First-principles data

[r2SCAN + SOC] C₁₃H₇Cl₂FO₂ (space group P2₁): valence-band spin splitting Δ_v = 0.00 meV, SOC-induced conduction-band spin splitting = 0.00 meV
[r2SCAN + SOC] InVTe₂O₈ (space group P2₁/c): valence-band spin splitting Δ_v = 0.00 meV, spin-splitting parameter α of the valence band = 0.00 eV Å, SOC-induced conduction-band spin splitting = 0.00 meV, CB spin-splitting coefficient α = 0.00 eV Å
[r2SCAN + SOC] KCuPdSe5 (space group P21/m): valence-band spin splitting Δ_v = 0.00 meV, spin-splitting parameter α of the valence band = 0.00 eV Å, SOC-induced conduction-band spin splitting = 0.00 meV, CB spin-splitting coefficient α = 0.00 eV Å
[r2SCAN + SOC] NaSbI4 (space group C2/m): valence-band spin splitting Δ_v = 0.00 meV, spin-splitting parameter α of the valence band = 0.00 eV Å, SOC-induced conduction-band spin splitting = 0.00 meV, CB spin-splitting coefficient α = 0.00 eV Å
[r2SCAN + SOC] Rb₃VTe₃Se (space group R3m): valence-band spin splitting Δ_v = 0.00 meV, spin-splitting parameter α of the valence band = 0.08 eV Å, SOC-induced conduction-band spin splitting = 0.00 meV
[r2SCAN + SOC] CsNaMg2P2 (space group P4mm): valence-band spin splitting Δ_v = 0.00 meV, SOC-induced conduction-band spin splitting = 0.00 meV, CB spin-splitting coefficient α = 0.08 eV Å
[r2SCAN + SOC] C10H9Cl4N3Pt (space group P21/m): valence-band spin splitting Δ_v = 0.00 meV, spin-splitting parameter α of the valence band = 0.00 eV Å, SOC-induced conduction-band spin splitting = 0.00 meV, CB spin-splitting coefficient α = 0.00 eV Å
[r2SCAN + SOC] NaH2PO4 (space group P21/c): valence-band spin splitting Δ_v = 0.00 meV, spin-splitting parameter α of the valence band = 0.00 eV Å, SOC-induced conduction-band spin splitting = 0.00 meV, CB spin-splitting coefficient α = 0.00 eV Å
[r2SCAN + SOC] CsCl-type RbCl: valence-band spin splitting Δ_v = 0.00 meV, spin-splitting parameter α of the valence band = 0.00 eV Å, SOC-induced conduction-band spin splitting = 0.00 meV, CB spin-splitting coefficient α = 0.00 eV Å
[r2SCAN + SOC] SrBi2O(BO3)2 (space group P63/m): valence-band spin splitting Δ_v = 0.00 meV, spin-splitting parameter α of the valence band = 0.00 eV Å, SOC-induced conduction-band spin splitting = 0.00 meV, CB spin-splitting coefficient α = 0.00 eV Å
[r2SCAN + SOC] RbAcPtO₃ (space group C2/m): valence-band spin splitting Δ_v = 0.00 meV, spin-splitting parameter α of the valence band = 0.00 eV Å, SOC-induced conduction-band spin splitting = 0.00 meV, CB spin-splitting coefficient α = 0.00 eV Å
[r2SCAN + SOC] K₃Li₂PtF₉ (space group P3̄m1): valence-band spin splitting Δ_v = 0.00 meV, spin-splitting parameter α of the valence band = 0.00 eV Å, SOC-induced conduction-band spin splitting = 0.00 meV, CB spin-splitting coefficient α = 0.00 eV Å